DFT results

With CCSD(T)//ωB97X-D3(BJ), we obtain for gaseous InBr3(C2H4) (name: tribromo(ethylene)indium) (remark: not checked against measurements) an ionization energy without geometry relaxation of 10.45 eV, an adiabatic ionisation energy of 9.66 eV, a vertical EA of 0.68 eV, an adiabatic electron affinity (AEA) of 1.99 eV and an anion vertical electron detachment energy (VEDE) of 3.17 eV.

With CCSD(T)//ωB97X-D3(BJ), we obtain for gaseous GeOI2 (name: diiodooxogermanium) an ionization energy without geometry relaxation of 10.02 eV.

Calculations on gaseous SbH2(OMe) (name: dihydrido(methoxo)antimony) with CCSD(T)//ωB97X-D3(BJ) (remark: not checked against measurements) yield an ionization energy without geometry relaxation of 9.83 eV, an adiabatic ionisation energy of 9.03 eV, an adiabatic electron affinity (AEA) of 0.03 eV and an anion vertical electron detachment energy (VEDE) of 0.47 eV.

Calculations on gaseous TMCTS (name: 2,4,6,8-tetramethylcyclotetrasiloxane) with B2GP-PLYP-D3(BJ)//ωB97X-D3(BJ) yield an ionization energy without geometry relaxation of 10.25 eV and an adiabatic ionisation energy of 9.33 eV.

Calculations on gaseous PtO (name: platinum monoxide) with PBE0-D3(BJ)//ωB97X-D3(BJ) (remark: not checked against measurements) yield an ionization energy without geometry relaxation of 9.79 eV.

With PBE0-D3(BJ)//ωB97X-D3(BJ), we obtain for gaseous TiCp(NH2) (name: amido(cyclopentadienyl)titanium) (remark: not checked against measurements) an ionization energy without geometry relaxation of 6.07 eV and an adiabatic ionisation energy of 5.98 eV.

With B2GP-PLYP-D3(BJ)//ωB97X-D3(BJ), we obtain for gaseous AlH2I (name: dihydridoiodoaluminium) an ionization energy without geometry relaxation of 9.82 eV and an adiabatic ionisation energy of 9.45 eV.

With ωB97M-V//ωB97X-D3(BJ), we obtain for gaseous SbHCl (name: chlorohydridoantimony) (remark: not checked against measurements) an ionization energy without geometry relaxation of 8.53 eV, an adiabatic ionisation energy of 8.47 eV, a vertical EA of 1.50 eV, an adiabatic electron affinity (AEA) of 1.64 eV and an anion vertical electron detachment energy (VEDE) of 1.71 eV.

With CCSD(T)//ωB97X-D3(BJ), we obtain for gaseous Mg(OAc) (name: (acetato)magnesium) (remark: not checked against measurements) an ionization energy without geometry relaxation of 6.89 eV, an adiabatic ionisation energy of 6.71 eV, a vertical EA of 0.84 eV, an adiabatic electron affinity (AEA) of 0.96 eV and an anion vertical electron detachment energy (VEDE) of 1.16 eV.

Calculations on gaseous Rh(CO)(PH3) (name: carbonyl(phosphine)rhodium) with r2SCAN-D4//ωB97X-D3(BJ) (remark: not checked against measurements) yield an ionization energy without geometry relaxation of 7.30 eV, a vertical EA of 1.13 eV, an adiabatic electron affinity (AEA) of 1.62 eV and an anion vertical electron detachment energy (VEDE) of 1.89 eV.

Calculations on gaseous GeH(OMe)3 (name: trimethoxygermane) with ωB97M-V//ωB97X-D3(BJ) (remark: not checked against measurements) yield an ionization energy without geometry relaxation of 10.23 eV and an adiabatic ionisation energy of 9.45 eV.

With ωB97M-V//ωB97X-D3(BJ), we obtain for gaseous PO(OH)2 (name: dihydroxooxophosphorus) (remark: not checked against measurements) an ionization energy without geometry relaxation of 9.45 eV, an adiabatic ionisation energy of 8.01 eV, a vertical EA of 1.40 eV, an adiabatic electron affinity (AEA) of 2.46 eV and an anion vertical electron detachment energy (VEDE) of 3.27 eV.

With B2GP-PLYP-D3(BJ)//ωB97X-D3(BJ), we obtain for gaseous Ge(OH)(dmamp) (name: (1-dimethylamino-2-methyl-2-propoxo)(hydroxo)germanium) (remark: not checked against measurements) an ionization energy without geometry relaxation of 8.18 eV and an adiabatic ionisation energy of 7.47 eV.

Calculations on gaseous BMe2(NH3) (name: amminedimethylboron) with PBE0-D3(BJ)//ωB97X-D3(BJ) (remark: not checked against measurements) yield an ionization energy without geometry relaxation of 5.56 eV and an adiabatic ionisation energy of 4.64 eV.

With B2GP-PLYP-D3(BJ)//ωB97X-D3(BJ), we obtain for gaseous Rh(allyl) (name: (allyl)rhodium) (remark: not checked against measurements) an ionization energy without geometry relaxation of 7.14 eV, an adiabatic ionisation energy of 7.13 eV and a vertical EA of 0.20 eV.

With CCSD(T)//ωB97X-D3(BJ), we obtain for gaseous CBr2I2 (name: dibromodiiodomethane) an ionization energy without geometry relaxation of 9.25 eV.

Calculations on gaseous Si(nPr)Cl (name: chloro(propyl)silicon) with CCSD(T)//ωB97X-D3(BJ) (remark: not checked against measurements) yield an ionization energy without geometry relaxation of 8.73 eV, an adiabatic ionisation energy of 8.27 eV, a vertical EA of 0.65 eV and an anion vertical electron detachment energy (VEDE) of 1.09 eV.

With CCSD(T)//ωB97X-D3(BJ), we obtain for gaseous (CF3)2C=CH2 (name: hexafluoroisobutene) an ionization energy without geometry relaxation of 12.12 eV, an adiabatic ionisation energy of 11.58 eV and an adiabatic electron affinity (AEA) of 0.27 eV.

Calculations on gaseous SnCl3(StBu) (name: (tert-butanethiolato)trichlorotin) with PBE0-D3(BJ)//ωB97X-D3(BJ) (remark: not checked against measurements) yield an ionization energy without geometry relaxation of 9.38 eV, an adiabatic ionisation energy of 8.95 eV, a vertical EA of 0.92 eV, an adiabatic electron affinity (AEA) of 2.07 eV and an anion vertical electron detachment energy (VEDE) of 3.29 eV.

Calculations on gaseous PhCF3 (name: trifluoromethylbenzene) with B2GP-PLYP-D3(BJ)//ωB97X-D3(BJ) yield an ionization energy without geometry relaxation of 9.85 eV and an adiabatic ionisation energy of 9.60 eV.

With CCSD(T)//ωB97X-D3(BJ), we obtain for gaseous MoCl2(NMe2) (name: dichloro(dimethylamido)molybdenum) (remark: not checked against measurements) an ionization energy without geometry relaxation of 8.07 eV, an adiabatic ionisation energy of 7.65 eV, a vertical EA of 0.88 eV and an adiabatic electron affinity (AEA) of 1.30 eV.

With CCSD(T)//ωB97X-D3(BJ), we obtain for gaseous AlMe2(iBu) (name: isobutyldimethylaluminium) an ionization energy without geometry relaxation of 9.23 eV and an adiabatic ionisation energy of 8.31 eV.

Calculations on gaseous TaCl2(OMe) (name: dichloro(methoxo)tantalum) with CCSD(T)//ωB97X-D3(BJ) (remark: not checked against measurements) yield an ionization energy without geometry relaxation of 7.00 eV, an adiabatic ionisation energy of 6.91 eV, a vertical EA of 0.60 eV, an adiabatic electron affinity (AEA) of 0.85 eV and an anion vertical electron detachment energy (VEDE) of 1.21 eV.

With B2GP-PLYP-D3(BJ)//ωB97X-D3(BJ), we obtain for gaseous Ni(C2Me2)(CO)2 (name: (2-butyne)dicarbonylnickel) (remark: not checked against measurements; the double hybrid and the other functionals disagree) an ionization energy without geometry relaxation of 9.24 eV and an adiabatic ionisation energy of 8.76 eV.

With r2SCAN-D4//ωB97X-D3(BJ), we obtain for gaseous SiH3(CH2Ph) (name: (benzyl)silane) (remark: not checked against measurements) an ionization energy without geometry relaxation of 8.46 eV and an adiabatic ionisation energy of 8.15 eV.

With r2SCAN-D4//ωB97X-D3(BJ), we obtain for gaseous BF2(OH2) (name: aquadifluoroboron) (remark: not checked against measurements) an ionization energy without geometry relaxation of 8.18 eV, an adiabatic ionisation energy of 5.90 eV, a vertical EA of 0.15 eV, an adiabatic electron affinity (AEA) with the anion as a loose complex of fragments of 1.26 eV and a vertical detachment energy of the anion (weakly bound fragments) of 2.03 eV.

With ωB97M-V//ωB97X-D3(BJ), we obtain for gaseous WO(NMe2)2 (name: bis(dimethylamido)oxotungsten) (remark: not checked against measurements) an ionization energy without geometry relaxation of 6.51 eV, an adiabatic ionisation energy of 6.45 eV, an adiabatic electron affinity (AEA) of 0.32 eV and an anion vertical electron detachment energy (VEDE) of 1.08 eV.

With B2GP-PLYP-D3(BJ)//ωB97X-D3(BJ), we obtain for gaseous IrCp(CNMe) (name: (cyclopentadienyl)(methyl isocyanide)iridium) (remark: not checked against measurements; a ground state's spin is unsure) an ionization energy without geometry relaxation of 6.15 eV, an adiabatic ionisation energy of 5.97 eV, a vertical EA of 0.82 eV and an adiabatic electron affinity (AEA) of 1.58 eV.

Calculations on gaseous ReH3 (name: rhenium trihydride) with CCSD(T)//ωB97X-D3(BJ) (remark: not checked against measurements; a ground state's spin is unsure; spin-contaminated) yield an ionization energy without geometry relaxation of 8.96 eV.

With r2SCAN-D4//ωB97X-D3(BJ), we obtain for gaseous ZrCl4(OMe2) (name: tetrachloro(dimethyl ether)zirconium) (remark: not checked against measurements) an ionization energy without geometry relaxation of 10.14 eV, an adiabatic ionisation energy of 9.58 eV, a vertical EA of 0.71 eV, an adiabatic electron affinity (AEA) of 1.14 eV and an anion vertical electron detachment energy (VEDE) of 1.44 eV.

Calculations on gaseous InH(NH2) (name: amidohydridoindium) with B2GP-PLYP-D3(BJ)//ωB97X-D3(BJ) (remark: not checked against measurements) yield an ionization energy without geometry relaxation of 7.75 eV and a vertical EA of 1.03 eV.

With ωB97M-V//ωB97X-D3(BJ), we obtain for gaseous WSF2 (name: difluorosulfidotungsten) (remark: not checked against measurements) an ionization energy without geometry relaxation of 8.92 eV, an adiabatic ionisation energy of 8.84 eV, a vertical EA of 1.32 eV, an adiabatic electron affinity (AEA) of 1.72 eV and an anion vertical electron detachment energy (VEDE) of 2.18 eV.